Simulation summary

| compound | case | functional | remark | Zr-91 spin-dipolar hyperfine constant A_dip (A∥ = A_iso + 2A_dip) [MHz] |
|---|---|---|---|---|
| monoclinic zirconium(IV) oxide | chlorine–vacancy complex (Cl_{O}–Va_{O}), charge +2, spin 1/2, on the O site with 3 Zr at a mean 2.09 Å and the O site with 3 Zr at a mean 2.09 Å, about C1 symmetry, nucleus: Zr with 6 O at 2.05 to 2.27 Å, with the most spin | r²SCAN on HSE06 geometries | hardly checked against measurements for such a metal; the orbital term is left out, and may be large; the isotropic part lacks core polarization; in a test radical the isotropic part was over 25% off the all-electron value | -12.2 |